At the GGA-PBEsol level, a (010)-oriented surface of ZnBi2F8 (C2/m, no. 12) (3.7 Å thick) shows a surface energy σ of 0.36 J m-2.
At the TM level, a (11-20)-oriented surface of MgHf2C (R-3m, no. 166) (4.9 Å thick) (remark: doubtful: it includes the strain energy of another functional's geometry) shows a surface energy σ of 2.41 J m-2.
According to HSE, a (100)-oriented surface of BaMgGa3 (I-4m2, no. 119) (13.5 Å thick) (remark: doubtful: it includes the strain energy of another functional's geometry) has a surface energy σ of 0.78 J m-2.
According to MACE-MPA-0 (machine-learned potential), the (001) surface of Co5Pt6Ni (Immm) (11.3 Å film) has a surface energy σ of 2.14 J m-2.
According to TM, a (0001)-oriented surface of gold (9.8 Å thick) (remark: doubtful: it includes the strain energy of another functional's geometry) has a surface energy σ of 1.17 J m-2. As measured, Au (Fm-3m) has a mean surface energy of 1.4 J/m² (solid-vapor).
At the SG4 level, the (10-10) surface of Cu5In (P-62m) (15.9 Å film) (remark: doubtful: it includes the strain energy of another functional's geometry) shows a surface energy σ of 1.73 J m-2.
At the GGA-PBEsol level, a (100)-oriented surface of In2Ga2BAs5 (I-4m2, no. 119) (5.9 Å thick) shows a surface energy σ of 0.64 J m-2.
According to GGA-PBEsol, a (100)-oriented surface of rubidium trichlorostannate (P2_1/m, no. 11) (10.9 Å thick) has a surface energy σ of 0.13 J m-2.
At the HSE level, a (11-20)-oriented surface of Sc2SbTe (R-3m, no. 166) (6.2 Å thick) (remark: doubtful: it includes the strain energy of another functional's geometry) shows a surface energy σ of 0.93 J m-2.
According to r²SCAN, the (001) surface of VPt5Ni6 (Immm) (5.6 Å film) (remark: doubtful) has a surface energy σ of 2.02 J m-2.
According to PET-OMAD-S (machine-learned potential), a (001)-oriented surface of TaRh2 (Pnma, no. 62) (8.2 Å thick) has a surface energy σ of 2.44 J m-2.
According to r²SCAN, a (110)-oriented surface of chalcopyrite BeGeAs2 (3.8 Å thick) has a surface energy σ of 0.74 J m-2.
According to r²SCAN, a (100)-oriented surface of MoCo3 (Pmmn, no. 59) (8.0 Å thick) (remark: doubtful) has a surface energy σ of 2.61 J m-2.
At the HSE level, a (100)-oriented surface of YCo2Ge2 (I4/mmm, no. 139) (5.8 Å thick) (remark: doubtful: it includes the strain energy of another functional's geometry) shows a surface energy σ of 2.13 J m-2.
According to PET-OMat-S (machine-learned potential), a (001)-oriented surface of Ir6NiGa5 (Immm, no. 71) (19.1 Å thick) has a surface energy σ of 1.31 J m-2.
According to r²SCAN, a (001)-oriented surface of Sr2Pb (Pnma, no. 62) (20.2 Å thick) has a surface energy σ of 0.55 J m-2.